Simulation summary

* GdC2 (space group C2/m): DFT (r2SCAN) magnetic moment 2.33 μB/atom
* NiAu6In2 (space group C2/m): DFT (r2SCAN) density of electronic states g(E) within roughly 0.2 eV on either side of the Fermi level 0.344 states/eV per atom
* WTa5Ag2 (space group P-4m2): DFT (PBEsol) C33 405.1 GPa, C44 29.08 GPa, polycrystalline Poisson's ratio ν (Hill average) 0.375, longitudinal sound velocity vl (polycrystalline) 4.246 km s⁻¹, transverse sound velocity vt of the polycrystalline aggregate 1.897 km s⁻¹, θD from the mean sound velocity 247.4 K
* ScGe2SbTe5 (space group P3m1), +2% (0001) biaxial strain: evGW0@PBEsol calculated band gap Eg 0.64 eV
* ZnS (space group P6_3mc), external pressure of 5 GPa: DFT (r2SCAN) calculated band gap Eg 2.99 eV [lab value: ZnS (cubic, F-43m) at ambient pressure: band gap 3.8 eV (single crystal)]
* NbFe3 (space group Pm-3m), in the VFe3 lattice: MACE-MPA-0 (machine-learned potential) GH 92.29 GPa, Young's modulus E in the Hill approximation 250.7 GPa, C11 356.4 GPa, C12 264.8 GPa, C44 147.1 GPa, polycrystalline Poisson's ratio ν (Hill average) 0.358
* Cs6OSe2 (space group P-3m1): hybrid DFT (HSE06) me* 0.33 m0
* B2CSe (space group I-42d): mBEEF me* 0.34 m0
* Pb2HfS4 (space group Pbam): DFT (PBEsol) reciprocal of the direction-averaged inverse hole effective mass 0.255 m0, GH 19.08 GPa, Young's modulus E in the Hill approximation 50.53 GPa, polycrystalline Poisson's ratio ν (Hill average) 0.324, longitudinal sound velocity vl (polycrystalline) 3.200 km s⁻¹
* Si (space group C2/m), +3.6% biaxial strain in the (010) plane, other dimensions held: DFT (r2SCAN) frequency of the lowest Γ-point optical mode (negative values denote imaginary frequencies) 114.4 cm-1
* BaHfAsPO8 (space group Cm), +0.8% (100) biaxial strain: PET-OMat-S (machine-learned potential) atomic volume 16.2 Å³/atom
* Sc3TaCo4 (space group P4/mmm): DFT (PBEsol) E_form -0.30 eV/atom